Calculated properties

Crystal & Space group & Theory & Result \\
\hline
LaCuAl$_6$ & P4/mmm, no. 123 & DFT-r2SCAN & electrons per atom (filled shells, La 5d) 2.2; band centre from the Fermi level (filled shells, La 5d) -2.74 eV; electrons per atom (filled shells, La 4f) 0.2; band centre from the Fermi level (filled shells, La 4f) -1.44 eV; electrons per atom (filled shells, Cu 3d) 9.7; band centre from the Fermi level (filled shells, Cu 3d) -4.39 eV \\
Hf$_4$CN & Imma, no. 74 & DFT-r2SCAN & electrons per atom (filled shells, Hf 5d) 2.8; band centre from the Fermi level (filled shells, Hf 5d) -2.64 eV; electrons per atom (filled shells, C 2p) 3.3; band centre from the Fermi level (filled shells, C 2p) -4.02 eV; electrons per atom (filled shells, N 2p) 4.0; band centre from the Fermi level (filled shells, N 2p) -5.67 eV \\
CaRu$_4$Si$_2$ & Cmmm, no. 65 & DFT-r2SCAN & electrons per atom (filled shells, Ru 4d) 7.3; band centre from the Fermi level (filled shells, Ru 4d) -3.24 eV; electrons per atom (filled shells, Si 3p) 3.0; band centre from the Fermi level (filled shells, Si 3p) -3.60 eV \\
La$_4$Ni$_2$Cu$_5$ & P2/m, no. 10 & DFT-r2SCAN & electrons per atom (filled shells, Cu 3d) 9.7; band centre from the Fermi level (filled shells, Cu 3d) -3.25 eV \\
Sr4Fe4O11 & Cmmm & r²SCAN+U & electrons per atom (filled shells, Fe 3d) 5.7; band centre from the valence band top (filled shells, Fe 3d) -5.74 eV; electrons per atom (filled shells, O 2p) 5.2; band centre from the valence band top (filled shells, O 2p) -2.53 eV \\
C$_{17}$H$_{13}$NO$_3$ & P$\bar{1}$, no. 2 & r²SCAN+rVV10 & electrons per atom (filled shells, N 2p) 3.6; band centre from the valence band top (filled shells, N 2p) -3.92 eV \\
VOI$_2$ & Immm, no. 71 & r²SCAN+U+rVV10 & electrons per atom (filled shells, V 3d) 3.3; band centre from the Fermi level (filled shells, V 3d) -2.93 eV; electrons per atom (filled shells, O 2p) 4.8; band centre from the Fermi level (filled shells, O 2p) -4.31 eV; electrons per atom (filled shells, I 5p) 5.2; band centre from the Fermi level (filled shells, I 5p) -2.59 eV \\
Y$_3$Rh$_2$IrSn$_3$ & P$\bar{6}$2m, no. 189 & DFT-r2SCAN & electrons per atom (filled shells, Y 4d) 2.0; band centre from the Fermi level (filled shells, Y 4d) -2.38 eV; electrons per atom (filled shells, Rh 4d) 8.5; band centre from the Fermi level (filled shells, Rh 4d) -2.24 eV; electrons per atom (filled shells, Ir 5d) 8.1; band centre from the Fermi level (filled shells, Ir 5d) -2.68 eV \\
Nb$_4$AlGeC$_2$ & P$\bar{6}$m2, no. 187 & DFT-r2SCAN & electrons per atom (filled shells, Nb 4d) 4.1; band centre from the Fermi level (filled shells, Nb 4d) -3.28 eV; electrons per atom (filled shells, Al 3p) 2.1; band centre from the Fermi level (filled shells, Al 3p) -2.91 eV; electrons per atom (filled shells, Ge 4s) 1.3; band centre from the Fermi level (filled shells, Ge 4s) -9.14 eV \\
Cs$_2$Ac$_2$Ti$_3$O$_{10}$ & I4/mmm, no. 139 & DFT-r2SCAN & electrons per atom (filled shells, Cs 5p) 5.9; band centre from the valence band top (filled shells, Cs 5p) -7.02 eV; electrons per atom (filled shells, Ac 6d) 1.0; band centre from the valence band top (filled shells, Ac 6d) -2.56 eV; electrons per atom (filled shells, Ac 5f) 0.4; band centre from the valence band top (filled shells, Ac 5f) -2.02 eV \\
Sc4RhCu2Ag & R-3m & DFT-r2SCAN & electrons per atom (filled shells, Ag 4d) 9.7; band centre from the Fermi level (filled shells, Ag 4d) -5.61 eV \\
Zr$_2$IrCu & Pmc2$_1$, no. 26 & DFT-r2SCAN & electrons per atom (filled shells, Zr 4d) 3.1; band centre from the Fermi level (filled shells, Zr 4d) -2.42 eV; electrons per atom (filled shells, Ir 5d) 8.0; band centre from the Fermi level (filled shells, Ir 5d) -3.26 eV; electrons per atom (filled shells, Cu 3d) 9.6; band centre from the Fermi level (filled shells, Cu 3d) -3.54 eV \\